Simulation summary

Bi2STeI2, V_Bi[0] (next to 3 I, 2 S and 1 Te) in a sheet, 36-atom supercell by HISS (remark: doubtful) -> electron affinity 5.04 eV
(001)-oriented Cu2ZrS3 surface in C2/m, d_slab = 6.4 Å by r2SCAN+rVV10 -> electron affinity 4.04 eV
(11-20)-oriented CaNiO3 surface in R-3c, d_slab = 10.6 Å by DFT (r2SCAN) -> electron affinity 6.45 eV
(010)-oriented MgY2Te4 surface in C2/m, d_slab = 6.4 Å by hybrid DFT (HSE06) -> electron affinity 3.48 eV
(110)-oriented Ag2HgGeS2Te2 surface in Fmm2, d_slab = 15.0 Å by DFT-PBEsol -> electron affinity 4.45 eV
CsRbAuP in Ama2, (010) surface, 19.0 Å film by DFT (LDA) -> electron affinity 0.81 eV
AlB2N3 in P63/mcm, sheet, 3 layers by DFT (r2SCAN) -> electron affinity 1.64 eV
(100)-oriented Cd2SSe surface in Pmmn, d_slab = 7.8 Å by r2SCAN+D3(BJ)-ATM -> electron affinity 4.77 eV